At the HSE06 ΔSCF on r²SCAN geometries level, a fluorine–fluorine defect pair (F(O)–F(i)) in IGZO in P2/m (Ga and Zn ordered in rows, charge 0, on the O site with 2 Ga at 1.89 to 1.90 Å and 2 Zn at 1.99 to 2.34 Å, atom: Ga with 4 O at 1.89 to 2.11 Å and 2 F at 1.90 to 1.98 Å, 1.9 Å from the defect) (remark: such values missed their lab check, which had only other elements) shows a core-level Ga 2p binding-energy shift (relative to the perfect crystal) of -0.01 eV.